Computed values

4H-SiC (P63mc), vanadium (V, which isn't a vacancy) on Si's site next to interstitial F, 4H polytype, charge -1, spin 1/2, on the hexagonal site of Si, about Cs symmetry, nucleus: V with 1 F at 1.89 Å and 4 C at 1.99 to 2.03 Å, part of the defect and with the most spin / DFT-HSE06 (remark: transition-metal guests' couplings missed their lab check; a mean over unlike nuclei or directions; the orbital term is left out, and may be large) / isotropic ⁵¹V hyperfine coupling constant -70.1 MHz / axial anisotropy (A∥ − A_iso)/2 of the ⁵¹V hyperfine tensor -91.3 MHz